{"compound": "GeSi2C3", "space_group": "P3m1", "system": "on the lattice of TiSi2C3", "method": "optB88-vdW", "computed band gap Eg [eV]": 1.7}
{"compound": "PbGe2SeTe2", "space_group": "No. 156", "method": "LDA", "computed band gap Eg [eV]": 0.4}
{"compound": "HgMg3O4", "space_group": "No. 44", "method": "MACE-MPA-0 (machine-learned potential)", "lowest optical phonon frequency at Γ (imaginary shown as negative) [cm⁻¹]": 64.10}
{"compound": "RbGeAs", "space_group": "No. 156", "method": "r²SCAN", "average volume per atom [Å^3/atom]": 29}
{"compound": "SrCd2S3", "space_group": "No. 71", "method": "DD-PBE0", "computed min. direct gap [eV]": 2.268}
{"compound": "Lu2Sc2InN5", "space_group": "R3m", "method": "HISS", "computed band gap Eg [eV]": 2.0}
{"compound": "ScYN2", "space_group": "P4/nmm", "method": "LDA", "remark": "without LO-TO splitting", "highest phonon wavenumber at q = 0 (without LO–TO splitting) [cm⁻¹]": 620}
{"compound": "AcLaLi4K2As4", "space_group": "No. 12", "method": "SCAN+rVV10", "remark": "doubtful", "average electron effective mass [m₀]": 0.75}
{"compound": "PbHf", "space_group": "No. 63", "method": "HSE06", "remark": "without LO-TO splitting", "highest phonon wavenumber at q = 0 (without LO–TO splitting) [cm⁻¹]": 154}
{"compound": "Ga2Bi2SrO7", "space_group": "No. 155", "method": "HSE06", "computed band gap Eg [eV]": 4.4}
{"compound": "Ir3Ru3MoTa", "space_group": "No. 187", "method": "rev-vdW-DF2", "computed band gap Eg [eV]": 0.0}
{"compound": "InGaSe2", "space_group": "Pmn21", "method": "mBEEF", "remark": "doubtful: it includes the strain energy of another functional's geometry", "formation energy [eV per atom]": -0.4}
{"compound": "Y2SeSCl2", "space_group": "No. 25", "method": "LDA", "highest Γ-point phonon frequency of the simulation cell [cm⁻¹]": 283.3}
{"compound": "Al2Y6C", "space_group": "No. 225", "method": "r²SCAN", "DOS within ~0.2 eV of EF [states/eV per atom]": 0.671}
{"compound": "YSc2In2N5", "space_group": "Cm", "method": "HSE06", "computed band gap Eg [eV]": 2.3}
{"compound": "Ca3ZnO4", "space_group": "Cmmm", "method": "PBEsol", "average volume per atom [Å^3/atom]": 13}